Calculated properties

single W adatom on the Ru(0001) surface alloy with 25 at.% Sn in the outermost layer by transition-state theory on PBEsol (remark: not checked against measurements; the added element's arrangement is assumed) => rate per path of hopping in the easiest direction (25 °C) 3.5e-21 s⁻¹, rate per path of hopping in the easiest direction (100 °C) 1.5e-14 s⁻¹, rate per path of hopping in the easiest direction (250 °C) 5e-07 s⁻¹, rate per path of hopping in the easiest direction (400 °C) 0.0076 s⁻¹
first intermediate in the aqueous cleavage of the Si-O bond of Si(OH)3-OSiH3 (a cluster model of SiO2) by water, 6 further explicit waters, in pure water, associative path; at this point: adduct by B3LYP-D4/C-PCM => Si-O distance (bond to the leaving group) 1.788 Å
Zr(C3H2O4)(OH)3(H2O)⁻ (aq), distorted octahedral, singlet, ligand bound by 2 carboxyl O; ligand, in any protonation state: malonate by B3LYP-D4/C-PCM with no outer waters => O-H bond length of the most positive H 0.970 Å, zero-point energy 299.6 kJ/mol, coordination number of Zr 6
α-quartz silica, defect pair of As on the Si site and Al on the Si site, charge +1, spin 1/2, about C1 symmetry, nucleus: O with 1 Si at 1.68 Å and 1 Al at 1.81 Å, with the most spin by HSE06 (remark: HSE06, which gave the structure, may spread the hole too far) => net p spin on the atom (in its PAW sphere) 0.568 electrons
neutral complex [In(OH)3(H2O)3] in water, octahedral, singlet by B3LYP-D4/C-PCM with no outer waters => highest harmonic wavenumber 3831 cm-1
the gas-phase reaction ZrCl4 + NH3 → ZrCl3(NH2) + HCl by CCSD(T)//PBE0-D3(BJ) (remark: not checked against measurements) => reaction enthalpy at 298 K 75.8 kJ/mol
cubic Y2O3 in Ia-3, N on O's site by HSE06 => distance from the N atom to its nearest neighbour, O (charge +3) 1.26 Å, displacement of the N atom from the lattice site (charge +3) 1.10 Å, distance from the N atom to its nearest neighbour, O (charge +2) 1.38 Å, displacement of the N atom from the lattice site (charge +2) 0.95 Å, distance from the N atom to its nearest neighbour, Y (charge 0) 2.29 Å, displacement of the N atom from the lattice site (charge 0) 0.09 Å
gaseous Co(allyl)(CO)⁺, doublet, cation of: (allyl)(carbonyl)cobalt by ωB97X-D3(BJ) => shortest Co-C distance (center to ligand) 1.897 Å, longest Co-C distance (center to ligand) 2.101 Å, C-Co-allyl angle 135 degrees
CH3N(CH3)CH2CH2NCH3(ads) on NiSi(111) with Ni/Si termination by RPBE//rev-vdW-DF2 (remark: the same calculation in rev-vdW-DF2 missed its lab check) => formation energy (against CH4(g), NH3(g) and H2(g)) 5.72 eV
gas-phase dissociative ionization e⁻ + ZrCl(NMe2) → ZrCl⁺ + NMe2 + 2 e⁻ by ωB97M-V//ωB97X-D3(BJ) (remark: not checked against measurements; a ground state's spin is unsure) => thermochemical threshold energy at 0 K 10.48 eV
gaseous AlH2(NH3)⁻, singlet, in loosely held pieces, anion of: amminedihydridoaluminium by ωB97X-D3(BJ) => zero-point energy 1.268 eV, lowest harmonic wavenumber 120 cm-1, highest harmonic wavenumber 3598 cm-1
the reaction SiI3* → SiI2* + I* on Si-terminated NbSi2(10-12) by harmonic transition-state theory on optB88-vdW//rev-vdW-DF2 (remark: the same calculation in rev-vdW-DF2 missed its lab check on barriers; the surface itself rearranges) => log10 of the backward rate constant in s⁻¹ (300 °C, per site at unit coverages) 7.7
NbCl5 adsorbed on monolayer MoS2 (freestanding), coverage 0.72 per nm², intact by ωB97M-V//r2SCAN+rVV10 (remark: not checked against measurements) => adsorption energy (negative if bound) -0.59 eV
w-Al0.75Sc0.25N with Mg at 18.8% of the metal sites and charge-balancing vacancies at 6.25% of the N sites, stress-free, one quasi-random Al27Sc12Mg9N45 cell, single domain by HSE06 (remark: not checked against measurements) => piezoelectric constant e33 3.29 C/m², piezoelectric constant e31 -0.68 C/m², piezoelectric constant e15 -0.19 C/m², piezoelectric constant e31,f of a clamped film -4.43 C/m²
H-passivated Si(001)-2×1, except at the reaction site, with a single C atom in the closest non-bonded top-layer site of the same type, reaction Si2H6(g) → SiH3* + SiH3* (dissociative adsorption) at the two atoms of one dimer (bare Si and bare Si), 2.36 nm² cell by r2SCAN+rVV10 => Si-Si distance at the transition state (a bond that the reaction forms, shorter of two) 2.81 Å, Si-Si distance at the transition state (a bond that the reaction forms, longer of two) 3.30 Å, Si-Si distance at the transition state (a bond that the reaction breaks) 2.45 Å, lower bound on the transition state's imaginary frequency 128 cm-1
C interstitial at the coincidence-site interface between Si-terminated CoSi2(111) and N-terminated WC-type TaN(0001), most stable site, one solute atom per 0.86 nm², matched at 7:12 surface cells, rotated by 10.9°, TaN strained by -2.2% and -2.2% by r2SCAN (remark: an idealized interface, with no sites tried inside the TaN; a lower structure may exist; the clean interface may be only metastable) => shortest C-N distance from the solute 1.40 Å, shortest C-Si distance from the solute 1.85 Å, Bader charge of the C solute -1.14 e, Voronoi volume of the C solute 8.0 Å³
(2,4-dimethylpentadienyl)(ethylcyclopentadienyl)ruthenium adsorbed on Si(100)-(2×1), with one H on each dimer atom, coverage 0.85 per nm², intact by r2SCAN+rVV10 => net Bader charge on the adsorbate 0.00 e, vacuum level shift on adsorption -0.42 eV
TiN(001)/a-HfO2/TiN(001) (+5.2 O/nm²), Hf atom (bonded to 7 O at 2.07 to 2.24 Å and 1 N at 2.73 Å; bonded to the added O; 2.6 Å into the amorphous HfO2 from the electrode's outer plane) at interstitial O (1.8 Å into the amorphous HfO2 from the electrode's outer plane) in a stack by PBEsol ΔSCF on r2SCAN geometries (remark: atoms' shifts narrowly missed their lab check; one small model of the interface; the stack has a lower, rebuilt form; includes a wider rearrangement of the stack; atoms move off their sites; the oxide's binding energies are probably too high) => difference of the Hf 4f binding energy from that of gaseous HfF4 (the solid's counted from the Fermi level, and the gas's from the vacuum level) -9.05 eV
amorphous Si3N4 with 4.3×10¹⁴ cm⁻² NH2 and 4.3×10¹⁴ cm⁻² NH, reaction [C5H7O2]* + HfCp2Me2 → Me* + [C5H7O2]Hf(C5H5)2Me (HfCp2Me2 = bis(cyclopentadienyl)dimethylhafnium) at a full inhibitor layer of acetylacetone (enol) (bound by Hacac + NH2* → C5H7O2* + NH3; 3.4 per nm²), less one molecule per cell,, 1.16 nm² cell, gas at 10 Pa by transition-state theory on rev-vdW-DF2//r2SCAN+rVV10 (remark: not checked against measurements; from a constrained structure, not a true saddle; its edge-sharing tetrahedra may be unusually reactive; one patch of a glass that a learned potential made; the final products' energy is unknown; the slab has a lower form; with estimated vibrations) => log10 of the net rate per site in s⁻¹, ignoring competing reactions (150 °C) -47.3, log10 of the net rate per site in s⁻¹, ignoring competing reactions (250 °C) -38.8, log10 of the net rate per site in s⁻¹, ignoring competing reactions (350 °C) -33.1
gas-phase reaction SiMe3Cl → SiMe3 + Cl by a collision-limit estimate on PBE0-D3(BJ) (remark: not checked against measurements) => log10 of an upper bound on the high-pressure rate constant in s⁻¹ (200 °C) -35.9, log10 of an upper bound on the high-pressure rate constant in s⁻¹ (300 °C) -26.7, log10 of an upper bound on the high-pressure rate constant in s⁻¹ (400 °C) -20.2
O-transfer step from adsorbed CH3C(CH2)O to the Mo(110) surface, CH3C(CH2)O* → CH3CCH2* + O* by optB88-vdW//rev-vdW-DF2 (remark: not checked against measurements) => reaction energy (each species adsorbed separately) -1.49 eV
gas-phase dissociative ionization e⁻ + InMe2(hfac) → InMe(hfac) + CH3⁺ + 2 e⁻, hfac: hexafluoroacetylacetonato by PBE0-D3(BJ)//ωB97X-D3(BJ) (remark: not checked against measurements) => thermochemical threshold energy at 0 K 12.71 eV
amorphous oxide of In and Ga in the atomic ratio 1:5, Ga atom (neighbours O at 1.81, 1.85 and 1.88 Å; nearest metal Ga at 2.99 Å; 1.68 Å from the defect) with the most spin in its sphere at an O vacancy (charge +1; the missing O was bonded to 1 In and 2 Ga; nearest metals Ga at 1.6 Å, Ga at 1.7 Å, In at 2.6 Å, Ga at 3.3 Å and In at 3.7 Å) by HSE06 on r2SCAN geometries (remark: a learned potential made the glass; this form is never the stable one in HSE06) => net s spin on the atom (in its PAW sphere) 0.098 electrons, net p spin on the atom (in its PAW sphere) 0.113 electrons, net d spin on the atom (in its PAW sphere) 0.008 electrons
gas-phase reaction Nb(NtBu)(NMe2)3 → Nb(NtBu)(NMe2)2 + NMe2 by ωB97M(2)//PBE0-D3(BJ) (remark: not checked against measurements) => bond dissociation enthalpy at 298 K 357.0 kJ/mol